DFT results

We ran transition-state theory on PBEsol with r²SCAN+rVV10's prefactor on a single Ru adatom on Cu(111) with Sb in a quarter of its top layer (remark: not checked against measurements; the adatom is metastable, as it's lower once it enters or rearranges the surface; the added element's arrangement is assumed; the prefactor is assumed, and may be tenfold off) and found that its exchange rate per path with a surface atom at 25 °C is 0.0066 s⁻¹, its exchange rate per path with a surface atom at 100 °C is 5.6 s⁻¹, its exchange rate per path with a surface atom at 250 °C is 12000 s⁻¹ and its exchange rate per path with a surface atom at 400 °C is 860000 s⁻¹.